Computed values

Calculations on CsKNbSeS2 [P-1] with r²SCAN+rVV10 yield a m$_{e}$* (DOS) of 2.0 m0, an effective density of states at the conduction band edge at 300 K of 7.1e+19 cm^-3, an energy of the next conduction band above the lowest one of 0.38 eV, a m$_{h}$* of 3.2 m0, a DOS effective mass m*$_{DOS}$ (holes) of 6.7 m0 and an effective density of states at the valence band edge at 300 K of 4.4e+20 cm^-3.
Calculations on triclinic C$_{22}$H$_{29}$BO$_{4}$ [P1] with r²SCAN+rVV10 yield a m$_{e}$* (DOS) of 5.4 m0, an effective density of states at the conduction band edge at 300 K of 3.2e+20 cm^-3, an energy of the next conduction band above the lowest one of 0.74 eV, a m$_{h}$* of 8.2 m0, a DOS effective mass m*$_{DOS}$ (holes) of 10 m0 and an effective density of states at the valence band edge at 300 K of 8.1e+20 cm^-3.